compound, symmetry, theory, volume [A^3/atom]
tetragonal Ta₂AcO₆, P4/mmm, r2SCAN+rVV10, 14.1
orthorhombic IrRhCa, Imma, r2SCAN, 17.7
monoclinic In₄CaSrSb₂As₂, P2₁/m, HSE06+D3, 28.7
GaPa3N6, Cmc21, r2SCANh, 13.9